First-principles data

When a t-HfO2 (101) slab in vacuum (P42/nmc, 5 cation layers) (indexed on a 3.6 × 3.6 × 5.2 Å cell, with 5 H2O taken up on each face per 45 Å² cell) is calculated with one-shot HSE06 on r2SCAN+rVV10 orbitals and geometries (remark: the same calculation in r2SCAN+rVV10 missed its lab check; it may have no barrier to the lower form; only metastable), the surface energy (mean of both faces, relative to the crystal and free H2O at 0 K) is -0.38 J/m^2.
We ran one-shot HSE06 on r2SCAN+rVV10 orbitals and geometries on a freestanding Hf0.5Zr0.5O2 membrane with (011) faces and 4 cation layers, derived from the polar oIII polymorph (Pca2_1) (polar axis c, Hf and Zr in alternate planes, with 3 H2O taken up on each face and 1 × (H⁺ taken off on the positive face and H⁺ added on the negative face) per 37 Å² cell) (remark: not checked against measurements) and found that its surface energy (mean of both faces, relative to the crystal and free H2O at 0 K) is -0.08 J/m^2 and its relative energy (references: bulk monoclinic P21/c and free H2O, 0 K) is 17.4 meV per cation.
When the (221) surface of TiN [Fm-3m] (unreconstructed, vicinal to Ti-ended (111), lowest-energy edge termination in PBEsol at midway chemical potentials, whose least coordinated atom is Ti with 3 neighbours, with 0.67 more N atoms per period than the crystal and its terraces would have) is calculated with DFT (PBEsol) (remark: not checked against measurements), the surface energy (chemical potentials midway between the pure elements' limits) is 3.42 J/m^2.